LuZn4FeO7 (P63/mmc): theory against experiment

### Lattice constant c
| source | value | notes |
|---|---|---|
| PBE+U | 33.25 Å | calculated |
| experiment | 32.53 Å | (1,4)-type |

### Lattice constant a
| source | value | notes |
|---|---|---|
| PBE+U | 3.363 Å | calculated |
| experiment | 3.327 Å | (1,4)-type |